DFT results

non-crystalline In–Ga–Zn oxide with [In]:[Ga]:[Zn] = 2:1:1, O atom (neighbours In at 2.08 Å (which has 4 O), In at 2.20 Å (5 O), In at 2.22 Å (5 O), In at 2.23 Å (5 O); 2.3 Å from the defect) at an O vacancy (charge 0; the missing O was bonded to 3 In; nearest metals In at 1.7 Å, In at 1.9 Å, In at 2.3 Å, In at 3.1 Å and Ga at 3.3 Å) | LAK with a full core hole on r2SCAN geometries (remark: such values missed their lab check; a learned potential made the glass) | O K-edge NEXAFS onset shift referenced to the same atom without the defect: -0.31 eV | shift in the center of gravity of the O K-edge absorption relative to the same atom without the defect: -0.08 eV
hydroxylated monoclinic HfO2(-111), with 2.3 terminal OH, 2.3 bridging OH and 2.3 H2O per nm², surface O atom (bonded to 2 H and Hf; donating an H bond to O; 0.3 Å below the adsorbate-free surface's top heavy atom) beside reacted HBr (split into Br (on Hf) and H (on O)), coverage 0.76 per nm² | PBEsol ΔSCF on r2SCAN+rVV10 geometries (remark: its lab check passed, but had no case like this; other products may be lower) | O 1s core ionization energy (relative to the vacuum level of the surface with no adsorbate, calibrated using one experimental peak): 538.29 eV | O 1s binding energy shift relative to the substrate peak: 3.40 eV
InGaZnO4 glass, reaction Ga-O + NH3 → Ga-NH2 + H-O of one molecule with one Ga-O bond, at a representative 1.84 Å Ga–O bond, with the attacked Ga coordinated by 4 O, and the leaving O by 2 Ga and 1 Zn at 111° and 113° to that bond | r2SCAN+rVV10 (remark: a learned potential made the glass; other bonds change too; the attacked bond doesn't fully break) | zero-point correction to ETS, with the free gas and the empty glass as reference: 0.04 eV | ΔZPE of reaction (vs. free molecule + bare glass): 0.14 eV
(110) surface of ZnF2, ligand transfer F* + BBr3 → Br* + BFBr2, which hands Br to a top Zn atom (originally bonded to 5 F), 1.65 nm² surface cell | ωB97M-V//r2SCAN+rVV10 (remark: r2SCAN+rVV10 missed its lab check on barriers; a higher saddle may lie on the way; a lower path may exist; a more strongly bound state lies off this path; the product has a lower form) | max_(i<j) (Ej − Ei) along the reaction path, including desorption: 0.84 eV
In at the [1-10] Σ19 (116) symmetric tilt grain boundary in bcc Mo, segregation site: most open Mo, boundary area per solute atom = 0.61 nm² | r²SCAN (remark: this method missed its lab check) | impurity segregation energy with respect to the substitutional position in bulk Mo (negative = attractive): -1.33 eV
clean InP(110), reaction AsH3(g) → AsH2* + H* (dissociative adsorption; AsH2 goes to the In atom and H to the P atom) at two top atoms that face each other across a trough (bare In and bare P), 1.47 nm² cell | HSE06-D3(BJ)//r2SCAN+rVV10 (remark: its k-points omit Γ, so the gap may be too wide) | theoretical pre-reaction bandgap of the thin slab with surface states included: 2.37 eV | E_HOMO − E_vac of the slab before the reaction step: -5.83 eV | pre-reaction slab LUMO (vs. vacuum): -3.46 eV | theoretical transition-state bandgap of the thin slab with surface states included: 2.32 eV | theoretical thin-slab band gap including surface states with the products adsorbed: 2.28 eV
reaction W((CH3)3CN)2(N(CH3)2)2(g) → W(s) + 2 CH3C(CH2)CH3(g) + 2 CH3NCH2(g) + 2 H2(g) + N2(g) | rev-vdW-DF2 (remark: this method missed its lab check, putting depositions too far uphill) | E_elec(products) − E_elec(reactants): 4.38 eV | reaction free energy ΔG(T = 200 °C, pi = 1 bar for each gas): -0.66 eV | reaction free energy ΔG(T = 300 °C, pi = 1 bar for each gas): -1.54 eV | reaction free energy ΔG(T = 400 °C, pi = 1 bar for each gas): -2.44 eV
reaction Mo((CH3)3CN)2(N(CH3)2)2* → Mo((CH3)3CN)(N(CH3)2)2* + (CH3)3CN* on Si-terminated tetragonal MoSi2(112) precovered with 4.8 Cl per nm², surface cell area 1.65 nm² | harmonic transition-state theory on r2SCAN+rVV10//rev-vdW-DF2 (remark: the same calculation in rev-vdW-DF2 missed its lab check on clean surfaces' barriers; the surface itself rearranges; the layer rearranges into a higher form than its reference, and a lower one may exist; only an estimate, as no saddle converged; may be too fast, as any rise to the separated fragments isn't counted) | lg(k_fwd/s⁻¹) at 200 °C: -16.7 | lg(k_fwd/s⁻¹) at 300 °C: -11.8 | lg(k_fwd/s⁻¹) at 400 °C: -8.3 | log10 of the probability of reaction per impinging gas molecule at 300 °C, provided the layer does not block it: -17.4